First-principles data

## Cr7C3 (Pnma)
PBEsol results
theoretical density: 7.31 g/cm³
formation energy ΔEcp relative to the most competing phases: -16 meV/atom
D(EF): 0.81 per eV per atom
lab value: Cr7C3 (phase not stated): density 6.992 g/cm³

## HfNiGa (P-62m)
r²SCAN results
theoretical density: 11.26 g/cm³
formation energy ΔEcp relative to the most competing phases: -65 meV/atom
atomization energy per atom: 5.31 eV per atom
D(EF): 0.25 per eV per atom